Calculated properties

When orthorhombic CSi4 (space group Imm2, No. 44) (biaxially strained by +1.5% in the (001) plane) is calculated with MEAM (force field), the strain-induced change in total energy is 4.334 meV per atom and the ⟨σ∥⟩ (tension positive) is 2.846 GPa.
When tetragonal manganese gallium selenide (space group I-4, No. 82) (+1% axial strain along [001] at fixed cross-section) is calculated with MACE-MPA-0 (machine-learned potential), the strain-induced change in total energy is 0.441 meV per atom and the uniaxial tensile stress (negative in compression) is 0.549 GPa.
We ran PET-MAD-S 1.6 (machine-learned potential) on galena (lead(II) sulfide) (space group Fm-3m, No. 225) (biaxially strained by -0.5% in the (110) plane) and found that its strain-induced change in total energy is 0.390 meV per atom and its ⟨σ∥⟩ (tension positive) is -0.482 GPa.
We ran r²SCAN on orthorhombic barium lutetium oxide Ba2Lu2O5 (space group Ima2, No. 46) (biaxially strained by +0.75% in the (100) plane) and found that its strain-induced change in total energy is 0.562 meV per atom and its ⟨σ∥⟩ (tension positive) is 1.141 GPa.
When monoclinic TaBiBa2O6 (uniaxial [100] strain of +2%) is calculated with rev-vdW-DF2, the strain-induced change in total energy is 3.457 meV per atom and the uniaxial tensile stress (negative in compression) is 3.205 GPa.
We ran GGA-PBEsol on triclinic iron aluminum indium silicide Fe3AlInSi3 (space group P-1, No. 2) (biaxially strained by -2% in the (001) plane) (remark: doubtful: two programs disagree under PBEsol) and found that its strain-induced change in total energy is 11.71 meV per atom.
When monoclinic lutetium aluminum niobium oxide Lu2AlNbO7 (space group Cm, No. 8) (+1.6% (001) biaxial strain, out-of-plane dimension fixed) is calculated with GGA-PBEsol, the strain-induced change in total energy is 6.242 meV per atom and the ⟨σ∥⟩ (tension positive) is 4.712 GPa.
We ran MEAM (force field) on rhombohedral Fe3Ni5 intermetallic (space group R-3m, No. 166) (biaxially strained by -0.8% in the (0001) plane) and found that its strain-induced change in total energy is 1.688 meV per atom and its ⟨σ∥⟩ (tension positive) is -3.053 GPa.